First-principles data

Q: What does HSE06 give for Al on the Sn site (Al_Sn) (site 2 of 3) in rhombohedral ordered Sn0.3Ge0.1Si0.6 [#160] (substitution level 1/12)?
A: The theoretical max. energy gap near EF is 0.292 eV and the theoretical energy of the lowest unoccupied state relative to the highest occupied state is 0.000 eV.